Computed values

Formula  Space group  System  Functional  Result
KLiS  -  (100) film, about 13 Å thick  PBEsol  ionization potential 4.10 eV
trigonal Ti6O  P-31c  Se-for-O substitution (Se_O), 1/6 substitution  HSE06  density of states N(E) averaged over approximately EF ± 0.4 eV 0.485 states/eV per atom